| Compound | Symmetry | Case | Functional | Remark | Electron affinity [eV] |
|---|---|---|---|---|---|
| barium zinc fluoride (BaZnF4) | Cmc21, #36 | (110) face, top layer F, then Ba, from the bulk band edges | HSE06 | - | 0.52 |
| sodium metathioborate (NaBS2) | R-3c, #167 | (10-11) face, top layer S, then BS, from the bulk band edges | r²SCAN | - | 3.25 |
| BaV2(P2O7)2 | P-1 | (010) surface, ending in half a plane of Ba over O, from the bulk band edges | HSE06 | - | 2.56 |
| InCuSeS | I212121, #24 | (110) face, top layer Se, then CuIn, from the bulk band edges | HSE06 | - | 4.70 |
| BaFe2P4O14 | P-1, #2 | (001) face, top layer a half-occupied layer of Ba, then O, from the bulk band edges | HSE06 | - | 4.70 |
| lithium bifluoride (LiHF2) | R-3m, #166 | (10-14) face, top layer F, then LiH, from the bulk band edges | HSE06 | - | 0.40 |
| Ba2Cu2O5 | Pna21 | (100) surface, ending in O (out of BaO) over Cu, Ba (out of BaO) and O, from the bulk band edges | HSE06 | - | 2.97 |
| Ir2SrP2 | P3221, #154 | (10-10) face, top layer P, then Sr, from the bulk band edges | r²SCAN | - | 2.95 |
| HfZrO4 | Cmmm | (110) surface, ending in O over Hf, from the bulk band edges | HSE06 | - | 3.40 |
| cubic BaZrO3 | Pm-3m | (110) surface, ending in half a plane of O over BaZrO, from the bulk band edges | HSE06 | - | 2.25 |
| ErPS | Pnma, #62 | (101) face, top layer Er, then Er and S, from the bulk band edges | r²SCAN | 4f levels left out | 3.86 |
| Zn2BeO3 | Imm2 | (010) surface, ending in Zn over O, from the bulk band edges | r²SCAN | - | 3.74 |
| SnMnAgS4 | Imma, #74 | (001) face, top layer Ag, then 2 S, from the bulk band edges | r²SCAN | - | 5.25 |
| Ca3Al2O6 | I4/mmm | (103) surface, ending in 2 O over Al and Ca, from the bulk band edges | r²SCAN | - | 1.32 |
| BeLiP | P4/nmm, #129 | (100) face, top layer BeLiP, then BeLiP, from the bulk band edges | r²SCAN | - | 3.10 |
| cupric oxide (CuO) | P42/mmc, #131 | (201) face, top layer Cu, then O, from the bulk band edges | r²SCAN | - | 5.14 |